Within r2SCAN, AgMnSe2 (space group I-42d) is found to have a density of 5.33 g/cm³, an E$_{hull}$ (compound itself excluded from the hull) of 66 meV/atom, a cohesive energy of the solid of 3.26 eV per atom and a DOS(E$_F$) of 0.41 per eV per atom. Ta$_4$O (space group #139) was studied in PBEsol, where its density equals 16.28 g/cm³, its E$_{hull}$ (compound itself excluded from the hull) equals 83 meV/atom and its DOS(E$_F$) equals 0.59 per eV per atom. Mg$_{16}$Cr$_3$S$_{19}$ (space group #146) was studied in r2SCAN, where its density equals 2.90 g/cm³, its E$_{hull}$ (compound itself excluded from the hull) equals 18 meV/atom and its cohesive energy of the solid equals 4.00 eV per atom. Within r2SCAN, GaAsO4 (space group P21/c) is found to have a density of 6.08 g/cm³ and a cohesive energy of the solid of 4.47 eV per atom. In the lab, GaAsO4 (hexagonal, P3121) shows a density of 4.2 g/cm³ (calculated from X-ray cell). ZnAlAsSe (space group #31) was studied in r2SCAN+rVV10, where its density equals 4.53 g/cm³, its E$_{hull}$ (compound itself excluded from the hull) equals 2 meV/atom and its cohesive energy of the solid equals 3.51 eV per atom. hafnium monoboride (HfB) (space group #141) was studied in r2SCAN, where its density equals 12.17 g/cm³, its E$_{hull}$ (compound itself excluded from the hull) equals 68 meV/atom, its cohesive energy of the solid equals 7.01 eV per atom and its DOS(E$_F$) equals 0.39 per eV per atom. As measured, HfB (phase not stated) has a density of 12.8 g/cm³. Within r2SCAN, TlBa2Sr2V3O12 (space group P21/m) is found to have a density of 4.74 g/cm³, an E$_{hull}$ (compound itself excluded from the hull) of 34 meV/atom and a cohesive energy of the solid of 5.80 eV per atom. Ba$_6$Sn$_2$NBr (space group #14) was studied in r2SCAN, where its density equals 4.86 g/cm³, its E$_{hull}$ (compound itself excluded from the hull) equals 8 meV/atom and its cohesive energy of the solid equals 3.52 eV per atom. Within r2SCAN, LiIn$_4$AlS$_8$ (space group #216) is found to have a density of 4.13 g/cm³, an E$_{hull}$ (compound itself excluded from the hull) of 35 meV/atom and a cohesive energy of the solid of 3.68 eV per atom. PbSnGe$_2$Te$_4$ (space group #160) was studied in r2SCAN+rVV10, where its density equals 6.79 g/cm³, its E$_{hull}$ (compound itself excluded from the hull) equals 39 meV/atom and its cohesive energy of the solid equals 3.28 eV per atom. BaSr$_3$OTe$_3$ (space group #129) was studied in r2SCAN, where its density equals 4.69 g/cm³, its E$_{hull}$ (compound itself excluded from the hull) equals 124 meV/atom and its cohesive energy of the solid equals 4.31 eV per atom. Within r2SCAN, A15 trimolybdenum silicide (space group #223) is found to have a density of 9.00 g/cm³, a cohesive energy of the solid of 5.72 eV per atom and a DOS(E$_F$) of 0.437 per eV per atom. Experiment gives it a density of 8.9 g/cm³ (A15). LiPtCrO$_4$ (space group #91) was studied in r2SCAN+U, where its density equals 7.00 g/cm³ and its E$_{hull}$ (compound itself excluded from the hull) equals -40 meV/atom. Within vdW-DF-cx, K$_2$HfReO$_6$ (space group #225) is found to have a density of 7.02 g/cm³, an E$_{hull}$ (compound itself excluded from the hull) of -9 meV/atom and a DOS(E$_F$) of 0.22 per eV per atom. Within r2SCAN, HfZr3O8 (space group P1) is found to have a density of 7.09 g/cm³, an E$_{hull}$ (compound itself excluded from the hull) of 18 meV/atom and a cohesive energy of the solid of 7.59 eV per atom. K$_2$AgInP$_2$ (space group #72) was studied in r2SCAN+rVV10, where its density equals 4.03 g/cm³, its E$_{hull}$ (compound itself excluded from the hull) equals 41 meV/atom and its cohesive energy of the solid equals 2.88 eV per atom.